Calculated properties

formula, space group, system, theory, remark, result
AlPd2Y2, "C2/c, No. 15", -, r2SCAN, -, phonon-limited resistivity at 300 K along the most conductive direction (r2SCAN) 36.30 micro-ohm cm
Cu2Ba2S3, "C2/m, No. 12", -, HSE06, -, average volume per atom 22.9 A^3/atom
jeppeite (potassium hexatitanate), -, -, G0W0 from r2SCAN, -, computed minimum direct G0W0 band gap without excitonic effects 4.84 eV
WBa2O5, "Pnma, No. 62", -, r2SCANh, -, E_f -2.94 eV atom⁻¹
TaScSm2O7, "Imma, No. 74", -, HSE06, 4f levels left out, computed VBM–CBM gap 4.92 eV
Bi6Al2Ca5, "Pbam, No. 55", -, r2SCAN, -, width of the photon-energy range with indefinite permittivity 0.00 eV; CIELAB chroma 7; CIE 1976 lightness (L*) 70.3; a* value 0.00; b* (yellowness/blueness) -7; smallest eigenvalue of the plasma frequency tensor 0.98 eV
InSb4Se7, "P-3m1, No. 164", -, "Meep, on r2SCAN+rVV10", -, wire-grid PER at 248 nm 18.4 dB; WGP transmittance at 248 nm 48 %
Pd5Co, "C2/m, No. 12", -, r2SCAN, -, K0 179 GPa
Sc2GeSe, "I41/amd, No. 141", temperature: 300, "Boltzmann equation in PET-MAD, on a structure that the potential relaxed and DFT didn't", -, "avg. phonon linewidth/frequency (300 K, BTE, ML potential) 0.80 %; wave-like tunneling fraction of κL at 300 K from the Boltzmann transport equation with a machine learning potential 4.00 %; relative contribution of four-phonon processes to the scattering of heat-carrying modes at 300 K, from the Boltzmann transport equation with a machine-learned potential 13.0 %; MLIP-BTE mean free path Λ50 at 50% thermal conductivity accumulation at 300 K 22.2 nm"
Ba2SrY2Cu2PtO10, C2/m, -, r2SCAN+U, -, shear modulus 54 GPa; modulus of elasticity in tension 140 GPa
AsSe2, C2, -, "strained cells' levels (r2SCAN, without spin-orbit coupling)", -, electron deformation potential 1.2 eV
Bi4Ca3(101) surface, "Fdd2, No. 43", -, r2SCAN, -, γ_surf 0.47 J/m^2
W3Pr2O12, "C2/c, No. 15", -, HSE06, 4f moments left out, net magnetization 0.00 Bohr magnetons per atom
Sc6BeTe2, P-62m, -, "the Boltzmann equation for a metal (on r2SCAN's electron-phonon coupling, with PBEsol's spin-orbit correction)", -, "r2SCAN electron mean free path at 300 K, including any spin-orbit correction 2.7 nm; phonon-limited electrical resistivity at 300 K (r2SCAN, including any spin-orbit correction) 144.45 micro-ohm cm; 300 K resistivity of 8-nm-wide square nanowires from r2SCAN, corrected for spin-orbit interaction where applicable 74.3 micro-ohm cm; Drude relaxation time at 300 K (r2SCAN, with any spin-orbit correction) 6.3 fs; electrical resistivity anisotropy ratio (max/min) 4.83; ρph(300 K) along the most conductive axis 68.08 micro-ohm cm"
MgCa2BaSi2O8, "P-3, No. 147", -, Boltzmann equation in r2SCAN, -, "r2SCAN BTE coherent share of κ_lat at 300 K 12.55 %; r2SCAN Boltzmann-transport lattice thermal conductivity anisotropy (highest/lowest direction) at 300 K 1.23; lattice contribution to the thermal conductivity along the least conducting axis at 300 K, calculated by solving the BTE with the r²SCAN functional 3.16 W/mK; mean phonon Γ/ω (r2SCAN, 300 K) 2.1 %; average lattice thermal conductivity at 300 K from the Boltzmann transport equation with r2SCAN 3.40 W/mK"
TaLi5O5, "C2/m, No. 12", -, HSE06, -, computed VBM–CBM gap 5.41 eV